{"compound": "gaseous Hf(allyl)(NMe2)3⁺", "system": "doublet, cation of: (allyl)tris(dimethylamido)hafnium", "method": "ωB97X-D3(BJ)", "lowest Hirshfeld spin population on one dimethylamido ligand": 0.04, "highest Hirshfeld spin population on one dimethylamido ligand": 0.86}
{"compound": "In₂O₃ in the amorphous state", "system": "O atom (of those within 4 Å) whose 1s level changes most at an O vacancy (charge 0)", "method": "r2SCAN with half a core hole", "remark": "such values missed their lab check; a learned potential made the glass; most sites may ionize in a larger cell; some sites aren't minima in HSE06; some sites include a lasting rearrangement of the glass", "shift of the centroid of the O K-edge absorption (relative to the same atom without the defect, mean over 21 sites) [eV]": -0.17, "shift of the centroid of the O K-edge absorption (relative to the same atom without the defect, lowest of 21 sites) [eV]": -0.63, "shift of the centroid of the O K-edge absorption (relative to the same atom without the defect, highest of 21 sites) [eV]": 0.46, "scatter (1σ) of the shift of the centroid of the O K-edge absorption (over 21 sites) [eV]": 0.25, "shift of the centroid of the O K-edge absorption (relative to the same atom without the defect, mean over the 8 sites where it's bonded to 3 In) [eV]": -0.16, "shift of the centroid of the O K-edge absorption (relative to the same atom without the defect, mean over the 13 sites where it's bonded to 4 In) [eV]": -0.17}